DFT results

crystal, case, theory, remark, mean static dielectric constant at fixed strain, lowest principal clamped static permittivity ε^S, "intermediate principal low-frequency dielectric constant at constant strain, ionic plus electronic", highest principal component of the static clamped-strain permittivity
"P42/nmc polymorph of HfO₂ with an overall cation-site La occupancy of 12.5%, a compensating O-site vacancy fraction of 3.12% and the dopants ordered to fill contiguous cation planes one at a time, perpendicular to the polar polymorph's c axis", fully relaxed Hf₂₈La₄O₆₂ supercell, r²SCAN+rVV10, "this method missed its lab check; the tetragonal cell is distorted, and is tetragonal only on average; the cell is held, and may deform if free; the atoms moved further after the cell was relaxed, which leaves some stress", 38.2, 26.7, 34.3, 53.7